v2-sregTM run on tetragonal Al4SbTe3 (space group I4/mmm, no. 139) finished: density of electronic states g(E) within roughly 0.4 eV on either side of the Fermi level = 0.335 states/eV per atom
DFT (PBEsol) run on Ti2InN (space group P63/mmc), Zr substituting for Ti, 1 in 16 finished: density of electronic states g(E) within roughly 0.4 eV on either side of the Fermi level = 0.520 states/eV per atom